With r2SCAN+rVV10, we obtain for an Ir substitutional on Sn (Ir$_{Sn}$) (6-fold site) in monoclinic Sn$_3$O$_4$ (P2$_1$/c) (1 in 12) a cell length a of 8.148 Å, a length of lattice vector b of 4.801 Å, a lattice constant c of 5.705 Å, an average of the 6 shortest interatomic distances from the doping site of 2.008 Å and a ΔV/V (per-atom volumes) of -1.640 %.

Calculations on L21 NbCo$_2$Al with DFT (PBEsol) yield a cell length a of 5.895 Å, a ρ$_{calc}$ of 7.708 g/cc, a mean distance to the closest neighbouring atom of 2.553 Å and a separation of the closest pair of atoms of 2.553 Å. In experiments on NbCo2Al (Fm-3m), a = 5.946 Å (L2_1 (Heusler)).